DFT results

orthorhombic Ba-Cu-Zn compound BaCu2Zn5 (space group Immm) | r2SCAN | colour parameter L*: 90 | CIELAB red-green coordinate a*: -1 | b* (CIELAB color): 4 | colour coordinate C* (CIELAB): 4
cubic Hf-Co-Cu compound HfCo4Cu (space group F-43m) | r2SCAN | colour parameter L*: 81 | CIELAB red-green coordinate a*: 1 | b* (CIELAB color): 6 | colour coordinate C* (CIELAB): 6
tetragonal Co-Zn-Al compound Co3ZnAl4 (space group P4/mmm) | r2SCAN | colour parameter L*: 78 | CIELAB red-green coordinate a*: -4 | b* (CIELAB color): 5 | colour coordinate C* (CIELAB): 6
monoclinic palladium tin telluride (Pd8SnTe2) (space group C2/m) | r2SCAN | colour parameter L*: 81 | CIELAB red-green coordinate a*: 1 | b* (CIELAB color): 5 | colour coordinate C* (CIELAB): 5
cubic Mg-Hf-Au compound MgHfAu2 (space group Fm-3m) | r2SCAN | colour parameter L*: 72 | CIELAB red-green coordinate a*: 5 | b* (CIELAB color): 14 | colour coordinate C* (CIELAB): 15
hexagonal InHf4N2S (space group P-6m2) | r2SCAN | colour parameter L*: 78 | CIELAB red-green coordinate a*: 0.00 | b* (CIELAB color): 2 | colour coordinate C* (CIELAB): 2
hexagonal hafnium titanium bismuth arsenide (HfTiBiAs) (space group P-6m2) | r2SCAN | colour parameter L*: 74 | CIELAB red-green coordinate a*: 2 | b* (CIELAB color): -5 | colour coordinate C* (CIELAB): 5
tetragonal W-Rh-Zn compound W4Rh5Zn (space group P4/mmm) | r2SCAN | colour parameter L*: 83 | CIELAB red-green coordinate a*: -1 | b* (CIELAB color): 1 | colour coordinate C* (CIELAB): 2
Ca2Rh4CuAs3 (space group P-4m2) | r2SCAN | colour parameter L*: 76 | CIELAB red-green coordinate a*: 2 | b* (CIELAB color): -1 | colour coordinate C* (CIELAB): 2
tetragonal Yb-Pb compound YbPb (space group P4/mmm) | r2SCAN | colour parameter L*: 80 | CIELAB red-green coordinate a*: 5 | b* (CIELAB color): 6 | colour coordinate C* (CIELAB): 8
SrCaZnSi3 (space group Fmmm) | r2SCAN | colour parameter L*: 63 | CIELAB red-green coordinate a*: 2 | b* (CIELAB color): -17 | colour coordinate C* (CIELAB): 17
monoclinic calcium zirconium sulfide (CaZr4S8) (space group C2/m) | r2SCAN | colour parameter L*: 57 | CIELAB red-green coordinate a*: -6 | b* (CIELAB color): -13 | colour coordinate C* (CIELAB): 14
monoclinic Ba4SnTeI2 (space group P2/m) | r2SCAN+rVV10 | colour parameter L*: 54 | CIELAB red-green coordinate a*: 3 | b* (CIELAB color): 2 | colour coordinate C* (CIELAB): 4
monoclinic Zr-Au-Ga compound Zr3Au2Ga4 (space group C2/m) | r2SCAN | colour parameter L*: 76 | CIELAB red-green coordinate a*: 2 | b* (CIELAB color): 0.00 | colour coordinate C* (CIELAB): 2
monoclinic La-Y-Ir compound La3Y2Ir2 (space group C2/m) | r2SCAN | colour parameter L*: 76 | CIELAB red-green coordinate a*: 2 | b* (CIELAB color): 6 | colour coordinate C* (CIELAB): 6
tetragonal Sm-Ru-Ga compound Sm2Ru5Ga9 (space group I4/mmm) | r2SCAN | colour parameter L*: 75 | CIELAB red-green coordinate a*: -1 | b* (CIELAB color): 4 | colour coordinate C* (CIELAB): 4